formula; space group; case; method; remark; result; experiment
TiO₂; Fd-3m; at 1.5 gigapascals; WC; doubtful; hole mass (harmonic mean over directions) 1.286 m_e; TiO2 (anatase, I41/amd) at ambient pressure: hole mass = 0.8 m_e
rock-salt LiCl; -; at 1.5 gigapascals; revPBE+D3(BJ); -; hole mass (harmonic mean over directions) 1.252 m_e; -
ordered In₀.₇₅Ga₀.₂₅Se₀.₇₅S₀.₂₅; P3m1; -; PBE+D3(BJ); -; hole mass (harmonic mean over directions) 0.153 m_e; -
Zr5S8Se2; P-3m1; on the lattice of Sn5S8Se2; PBE+D3(BJ); -; hole mass (harmonic mean over directions) 0.326 m_e; -
Ni₃TeO₆; R3; -; DFT-PBEsol; doubtful: the gap is so narrow that the bands may be inverted; hole mass (harmonic mean over directions) 2.578 m_e; -
Sn₂PbSrO₆; I-42m; -; DFT-PBE; -; hole mass (harmonic mean over directions) 1.512 m_e; -
AlBP2; Pm; +0.5% uniaxial strain along [001]; mBJ; -; hole mass (harmonic mean over directions) 0.425 m_e; -
ordered LiCl₀.₈Br₀.₂; I4/mmm; -; DFT-PBEsol; -; hole mass (harmonic mean over directions) 0.954 m_e; -
anti-K2NiF4-type Sr₄P₂O; -; under biaxial strain of +3% in the (001) plane; DFT-PBE; -; "hole mass (harmonic mean over directions) 0.521 m_e; energy relative to the unstrained cell 15.30 meV/atom; mean in-plane stress, positive in tension 2.920 GPa"; -
SnSi₅Ge₆; Cm; +1% [010] uniaxial strain, lateral dimensions fixed; DFT-PBEsol; -; "hole mass (harmonic mean over directions) 0.113 m_e; energy relative to the unstrained cell 0.996 meV/atom; uniaxial stress, positive in tension 1.467 GPa"; -
Pb4Sn3Te7; C2/m; -; DFT-PBE; -; hole mass (harmonic mean over directions) 0.088 m_e; -
Zn₃Cd₃S₅Se; Cm; under biaxial strain of -0.5% in the (001) plane; optB88-vdW; -; hole mass (harmonic mean over directions) 0.358 m_e; -
ordered Mg₀.₅Zn₀.₅O; R-3m; -; revPBE+D3(BJ); -; hole mass (harmonic mean over directions) 1.177 m_e; -
ordered Sc₀.₅Al₀.₅N; P4/mmm; under biaxial strain of +1.5% in the (100) plane; DFT-r2SCAN; -; "hole mass (harmonic mean over directions) 0.324 m_e; energy relative to the unstrained cell 7.357 meV/atom; mean in-plane stress, positive in tension 7.938 GPa"; -
Al₂Ga₄InYN₈; Pm; uniaxial strain ∥ [100]: +1.2%; DFT-PBEsol; -; "hole mass (harmonic mean over directions) 0.852 m_e; energy relative to the unstrained cell 1.142 meV/atom; uniaxial stress, positive in tension 2.567 GPa"; -
Ta2O5; Pmm2; -0.5% uniaxial strain along [001]; DFT-r2SCAN; -; "hole mass (harmonic mean over directions) 1.803 m_e; energy relative to the unstrained cell 0.346 meV/atom; uniaxial stress, positive in tension -1.682 GPa"; -
SrPbTi2O6; P4/mmm; -; DFT-PBE; doubtful; hole mass (harmonic mean over directions) 1.464 m_e; -
ordered Cd₀.₅Zn₀.₅S₀.₅Se₀.₅; P3m1; +3.6% [0001] uniaxial strain, lateral dimensions fixed; LAK; -; hole mass (harmonic mean over directions) 0.419 m_e; -
InB₅N₆; Cm; -; DFT-PBE; doubtful; hole mass (harmonic mean over directions) 1.038 m_e; -
MnSiN₂; Pna2₁; under biaxial strain of +1% in the (010) plane; DFT-PBEsol; -; "hole mass (harmonic mean over directions) 1.243 m_e; largest spin moment on one atom 3.927 μB; energy relative to the unstrained cell 2.197 meV/atom; mean in-plane stress, positive in tension 3.464 GPa"; -
ordered InGa₀.₅Al₀.₅O₃; Cm; -; DFT-PBE; doubtful; hole mass (harmonic mean over directions) 0.683 m_e; -
TiZrHfSiO₈; P2; ε_biax = +2% in the (100) plane, all other strains zero; DFT-PBEsol; doubtful; hole mass (harmonic mean over directions) 3.279 m_e; -
ordered Ge₀.₅Si₀.₅C; P-4m2; -; DFT (LDA); -; hole mass (harmonic mean over directions) 0.421 m_e; -
AlGa₅N₆; R3; uniaxial strain ∥ [0001]: -1%; r2SCAN+D3(BJ); -; hole mass (harmonic mean over directions) 0.568 m_e; -
CrCuO₂; C2/m; under biaxial strain of +0.5% in the (001) plane; mBJ; doubtful; hole mass (harmonic mean over directions) 1.504 m_e; -
ordered CuIn₀.₅Ga₀.₅O₂; P-3m1; -; rev-vdW-DF2+U; doubtful; hole mass (harmonic mean over directions) 2.386 m_e; -
Ti₃SrBa₂O₉; Amm2; -; mBJ; doubtful; hole mass (harmonic mean over directions) 1.397 m_e; -
stishovite (SiO2); P42/mnm; -; DFT-PBE; doubtful: the differences between the cells may be largely numerical noise or rounding; hole mass (harmonic mean over directions) 1.270 m_e; -
ordered Mo₀.₅W₀.₅O₃; Amm2; under biaxial strain of +0.8% in the (001) plane; DFT-PBEsol; doubtful; hole mass (harmonic mean over directions) 1.622 m_e; -
InAl3P2As2; Pmm2; +1.6% uniaxial strain along [100], other dimensions held; PBEsol+D3; -; hole mass (harmonic mean over directions) 0.236 m_e; -
SnSi₂O₆; C222; at 4 gigapascals; PW91; doubtful; hole mass (harmonic mean over directions) 1.810 m_e; -
B4 ZnO; -; -; DFT-PBE; -; hole mass (harmonic mean over directions) 0.406 m_e; hole mass = 0.59 m_e (wurtzite, single value)